Simulation summary

- monoclinic ZrO2, complex of the O vacancy and a Nb-for-Zr substitution, charge -1, spin 1, on the O site with 4 Zr at a mean 2.21 Å, about C1 symmetry, nucleus: Zr with 7 O at 2.05 to 2.29 Å, 3.43 Å from the atom with the most spin: DD-PBE0 on HSE06 geometries (remark: hardly checked against measurements for such a metal; the isotropic part lacks core polarization) axial ⁹¹Zr hyperfine coupling b (A∥ = a + 2b) 0.23 MHz
- ordered Hf0.5Zr0.5O2 [Pc, #7], complex of an Y-for-Zr substitution and a Ga-for-Hf substitution, polar orthorhombic phase, Hf and Zr in alternate (001) planes, charge -1, spin 1/2, about C1 symmetry, nucleus: Zr with 7 O at 2.00 to 2.30 Å, 3.15 Å from the atom with the most spin: r²SCAN on HSE06 geometries (remark: this charge is never the stable one; the isotropic part lacks core polarization; in a test radical the isotropic part was over 25% off the all-electron value) axial ⁹¹Zr hyperfine coupling b (A∥ = a + 2b) -0.16 MHz